DFT results

Task: estimate the r²SCAN result for the neutral nickel vacancy (VNi) (site 3 of 4) in LaY3Ni8 in Cm (supercell of 36 atoms).
Answer: average displacement of first-nearest-neighbor atoms away from the defect site 0.063 Å and displacement d_max of the most displaced host atom 0.270 Å

Task: estimate the SevenNet-l3i5 (machine-learned potential) result for Ni3Pd5Se8 in C2/m.
Answer: Γ-point frequency of the computational cell's topmost phonon branch 241.0 1/cm and PdSe–NiSe mixing energy (P63/mmc endmembers as reference) 5.365 meV atom⁻¹